Calculated properties

According to rev-vdW-DF2, an ordered monolayer of the alcohol C8H18O (R-OH → RO* + H*, R = octyl, H* on a surface anion) on bare AlN(10-10) surface (4.32 molecules/nm², 2 per cell) (remark: this kind of calculation missed its lab check; such tilts were far too large) has a mean tilt of the tails from the surface normal of 44 degrees.
At the r²SCAN on PBEsol geometries level, amorphous Ru72Si18O10 (melt-quenched) (remark: its elements have begun to separate, so it may depend on the cell's size; a learned potential made the glass) shows a density of states at the Fermi level of 0.76 states/(eV atom).
At the r2SCAN meta-GGA level, lanthanum diffusion via vacancies in niobium diboride (P6/mmm, no. 191) (occupying the Nb lattice site, associated with a missing Nb atom) (remark: not checked against measurements; the ideal crystal is unstable in this method) shows a solute-vacancy binding energy (positive if they attract) of 0.03 eV.
At the r²SCAN+rVV10 level, a C atom (bonded to O and 2 C) of intact adsorbed acetylacetone (enol) on bare GaN(10-10) (coverage 1.01 per nm²) (remark: at best metastable, as a reacted form is lower) shows a bond length C-O of 1.28 Å, a shortest bond length C-C of 1.42 Å, a longest bond length C-C of 1.50 Å and a height above the adsorbate-free surface's top heavy atom of 2.2 Å.
At the r²SCAN on HSE06 geometries level, the (Y_Hf–Ta_Hf) defect complex in monoclinic hafnia (charge +1, spin 1/2, about C1 symmetry, nucleus: O with 3 Hf at 2.06 to 2.17 Å, 2.6 Å from the atom with the most spin) (remark: in a test radical the isotropic part was over 25% off the all-electron value) shows an isotropic ¹⁷O hyperfine coupling a of -22.6 MHz and an axial ¹⁷O hyperfine coupling b (A∥ = a + 2b) of -20.6 MHz.
At the HSE06 hybrid DFT level, N on O's site in monoclinic ZrO2 (P21/c) (on the O site with 4 Zr neighbours at a mean 2.21 Å, net spin 1 μB at charge 0 and 0 μB at charge -1, in a metastable form at charge 0) (remark: one charge is never the lowest (negative U); such barriers missed their lab check, and real ones can be far lower) shows a classical capture barrier from the configuration-coordinate curves (electron capture at charge 0) of 1.37 eV and a Marcus capture barrier (electron capture at charge 0) of 1.57 eV.
According to r2SCAN meta-GGA, an O atom (bonded to 2 Ga and 1 Zn; 2.77 Å from the defect) at an O vacancy holding two H (charge 0; as two H on metals; the missing O was bonded to 1 In, 1 Ga and 1 Zn; nearest metals Zn at 1.8 Å, Ga at 2.1 Å, In at 2.6 Å, Ga at 3.1 Å and Ga at 3.2 Å) in amorphous In-Ga-Zn oxide (In:Ga:Zn = 1:2:1) (remark: such values missed their lab check; a learned potential made the glass) has a quadrupole coupling C_Q of ¹⁷O of 5.19 MHz and a field-gradient asymmetry η of 0.40.
According to ωB97M-V/SMD//B3LYP-D4, HF2⁻-mediated Ga–O bond cleavage in the Ga(OH)2(H2O)-OSi(OH)3 cluster model of gallium silicate in aqueous solution (explicit solvation by 3 further H2O, 1 mol dm⁻³ etchant, mechanism in which the metal first coordinates the new ligand) (remark: this method missed its lab check; the change with temperature is unreliable; the metal has fewer neighbors than in many solids, so may react far more easily than its film; the metal may hold too few waters; ωB97M-V's barriers on metals are below measured ones; forms with a further bridge, which can be much lower, were left out) has a log10 of the Eyring rate per bond in s⁻¹ (80 °C, 1 mol/L of etchant) of 7.8.
According to BEEF-vdW on rev-vdW-DF2 geometries, an ordered monolayer of the phosphonic acid C12H11O3P (R-PO(OH)2 → RPO3H* + H*, R = biphenyl-4-yl, H* on a surface anion) on pristine (10-10) surface of wurtzite ZnO (2.98 molecules/nm², 1 per cell) (remark: this kind of calculation missed its lab check; such changes were mostly too negative) has a change in work function on coating (the step in the vacuum level, with no band bending) of -0.46 eV.
At the r²SCAN+rVV10//rev-vdW-DF2 level, the reaction Si2H6* → SiH3SiH2* + H* on Si-terminated PtSi(011) (axes b < a < c) precovered with 3.8 CH2CHCH2 per nm² (A = 1.58 nm²) (remark: the same calculation in rev-vdW-DF2 missed its lab check on clean surfaces' barriers; the saddle has no imaginary mode on a rigid slab; the barrier may be too low, as DFT didn't follow the whole path) shows an activation barrier from the adsorbed reactant of 0.56 eV, a reverse activation barrier from the separately adsorbed products of 1.19 eV and an energy of the transition state relative to the gas-phase reactant of 0.18 eV.
According to a mean-field microkinetic model on rev-vdW-DF2 (worse than guessing on published processes), three-step thermal ALD of Ru on the Ru(0001) surface with sequential Ru(CO)5, NH3 and H2 exposures (doses: 10 Pa for 2 s then 100 Pa for 10 s then 100 Pa for 10 s, with 5 s purges) (remark: this model missed its lab check; the model has no sink for the precursor's carbon, so any that stays limits growth; unlimited, CVD-like growth from an endless supply of gas) has a net Ru growth per cycle (100 °C) of 3.2 atoms/nm².
At the ωB97M-V/SMD//B3LYP-D4 level, the reaction of the F⁻ anion with SiF3–OSiH3 (model compound for SiO2) that cleaves the Si–O linkage in water (with 4 extra explicit water molecules and 1 M etchant, via an associative route) (remark: this method missed its lab check) shows an electronic energy of the first intermediate relative to the separated reactants (adduct) of -105.9 kJ/mol, an electronic energy of the second transition state relative to the separated reactants (Si-O forms) of -85.5 kJ/mol, an electronic energy of the second intermediate relative to the separated reactants (adduct) of -108.7 kJ/mol, an electronic energy of the third transition state relative to the separated reactants (2 H transfers) of -73.9 kJ/mol, an electronic energy of the third intermediate relative to the separated reactants (adduct) of -78.9 kJ/mol and an electronic energy of the fourth transition state relative to the separated reactants (H transfer) of -79.5 kJ/mol.